compound, system, method, remark, result
polar o-phase (Pca21) ZrO₂ (001) film with 6 layers of metal ions and vacuum on both sides, "polar axis c, at +3% biaxial strain, with 1 × (OH⁻ added on the positive face and H⁺ added on the negative face) per 28 Å² cell", PBEsol on r²SCAN+rVV10 geometries, "not checked against measurements; includes the effect of the field from its faces' net charge; rough, as the bare film leaves this phase", "energy change from the bare film (per pair of charges put on the faces, taking up H2O, negative if favorable) -0.110 eV"
a free-standing (110) film of 6 cation layers cut from tetragonal (P42/nmc) HfO2, "indexed on a 3.6 × 3.6 × 5.2 Å cell, with 2 NH3 taken up on each face per 26 Å² cell", one-shot HSE06 on r²SCAN+rVV10 orbitals and geometries, "not checked against measurements; the film left that phase as it relaxed, and what it became depends on the search; the phase may yet survive in DFT; the bare film was held to its symmetry", "energy change from the bare film (per NH3 taken up, negative if favorable) -1.248 eV"
a free-standing (100) film of 8 cation layers cut from tetragonal (P42/nmc) Hf0.5Zr0.5O2, "indexed on a 3.6 × 3.6 × 5.2 Å cell, Hf and Zr in alternate planes, with 3 × (O replaced by 2 F) on each face per 37 Å² cell", one-shot HSE06 on r²SCAN+rVV10 orbitals and geometries, "not checked against measurements; it may have no barrier to the lower form; rough, as the bare film leaves this phase; only metastable", "energy change from the bare film (per O replaced by 2 F, taking up HF and giving off H2O, negative if favorable) -1.515 eV"